{"compound": "VCuZn6", "space_group": "Amm2, No. 38", "method": "DFT (r2SCAN)", "plasma frequency [eV]": 3.05, "rms Fermi velocity [×10⁵ m/s]": 4.24, "resistivity times mean free path [×10⁻¹⁶ Ω m²]": 24.4, "lowest plasma frequency [eV]": 2.75, "highest plasma frequency [eV]": 3.53, "resistivity times mean free path along best axis [×10⁻¹⁶ Ω m²]": 19.1}